First-principles data

When La2Pd2SiAs (space group P-6m2) is calculated with DFT (r2SCAN), the phonon resistivity ρ_ph perpendicular to c at T = 300 K is 29.32 micro-ohm cm, the phonon-limited resistivity along the c axis at 300 K is 608.5 micro-ohm cm, the electron-phonon interaction constant lambda is 0.316 and the conduction-electron mean free path at 300 K is 6.923 nm.

We ran DFT (r2SCAN) on Ni2PdPtSi2 (space group P4mm, No. 99) (+1.6% uniaxial deformation along [001]) and found that its phonon resistivity ρ_ph perpendicular to c at T = 300 K is 11.59 micro-ohm cm, its phonon-limited resistivity along the c axis at 300 K is 15.01 micro-ohm cm, its electron-phonon interaction constant lambda is 0.133 and its conduction-electron mean free path at 300 K is 23.09 nm.

We ran DFT (r2SCAN) on Pd2BaSi (space group R-3m, No. 166) (in the unit cell of BaPd2Ga) and found that its phonon resistivity ρ_ph perpendicular to c at T = 300 K is 14.22 micro-ohm cm, its phonon-limited resistivity along the c axis at 300 K is 277.5 micro-ohm cm, its electron-phonon interaction constant lambda is 0.547 and its conduction-electron mean free path at 300 K is 5.851 nm.

We ran DFT (r2SCAN) on Al8La3Sr (space group P3m1, No. 156) and found that its phonon resistivity ρ_ph perpendicular to c at T = 300 K is 68.57 micro-ohm cm, its phonon-limited resistivity along the c axis at 300 K is 64.19 micro-ohm cm, its electron-phonon interaction constant lambda is 0.553 and its conduction-electron mean free path at 300 K is 3.702 nm.

We ran DFT (r2SCAN) on TiSc4O4 (space group I4/m, No. 87) and found that its phonon resistivity ρ_ph perpendicular to c at T = 300 K is 76.53 micro-ohm cm, its phonon-limited resistivity along the c axis at 300 K is 190.3 micro-ohm cm, its electron-phonon interaction constant lambda is 0.970 and its conduction-electron mean free path at 300 K is 1.747 nm.

We ran DFT (PBEsol) on Cu3Ba (space group R-3m, No. 166) (in the unit cell of BaPt3) and found that its phonon resistivity ρ_ph perpendicular to c at T = 300 K is 17.57 micro-ohm cm, its phonon-limited resistivity along the c axis at 300 K is 58.12 micro-ohm cm, its electron-phonon interaction constant lambda is 0.369 and its conduction-electron mean free path at 300 K is 7.519 nm.

We ran DFT (r2SCAN) on Mg3Cu2In (space group P4/mmm) and found that its phonon resistivity ρ_ph perpendicular to c at T = 300 K is 5.434 micro-ohm cm, its phonon-limited resistivity along the c axis at 300 K is 7.125 micro-ohm cm, its electron-phonon interaction constant lambda is 0.323 and its conduction-electron mean free path at 300 K is 17.24 nm.

When Pt3Pd3GeSi2 (space group P-6, No. 174) is calculated with DFT (r2SCAN), the phonon resistivity ρ_ph perpendicular to c at T = 300 K is 24.10 micro-ohm cm, the phonon-limited resistivity along the c axis at 300 K is 21.07 micro-ohm cm, the electron-phonon interaction constant lambda is 0.278 and the conduction-electron mean free path at 300 K is 11.32 nm.

When MgYLa2O (space group P4/mmm) is calculated with DFT (r2SCAN), the phonon resistivity ρ_ph perpendicular to c at T = 300 K is 50.14 micro-ohm cm, the phonon-limited resistivity along the c axis at 300 K is 48.20 micro-ohm cm, the electron-phonon interaction constant lambda is 0.638 and the conduction-electron mean free path at 300 K is 3.195 nm.

When ScLaAs (space group P4/nmm, No. 129) is calculated with DFT (r2SCAN), the phonon resistivity ρ_ph perpendicular to c at T = 300 K is 48.78 micro-ohm cm, the phonon-limited resistivity along the c axis at 300 K is 123.9 micro-ohm cm, the electron-phonon interaction constant lambda is 0.403 and the conduction-electron mean free path at 300 K is 3.106 nm.

When GaAuCaSr (space group R3m, No. 160) is calculated with DFT (r2SCAN), the phonon resistivity ρ_ph perpendicular to c at T = 300 K is 27.14 micro-ohm cm, the phonon-limited resistivity along the c axis at 300 K is 42.25 micro-ohm cm, the electron-phonon interaction constant lambda is 0.389 and the conduction-electron mean free path at 300 K is 6.710 nm.

We ran DFT (r2SCAN) on NiMgP (space group I4/mmm, No. 139) and found that its phonon resistivity ρ_ph perpendicular to c at T = 300 K is 8.370 micro-ohm cm, its phonon-limited resistivity along the c axis at 300 K is 28.66 micro-ohm cm, its electron-phonon interaction constant lambda is 0.157 and its conduction-electron mean free path at 300 K is 18.86 nm.